When the double Shockley stacking fault (6,2) on (0001) in SiC in P63mc (4H polytype, Zhdanov numbers counted towards the Si face, under 3% tensile strain along the plane's normal, counting the work against that constant stress) is calculated with PBEsol on r2SCAN geometries (remark: not checked against measurements), the fault energy per unit area is 40.6 mJ/m².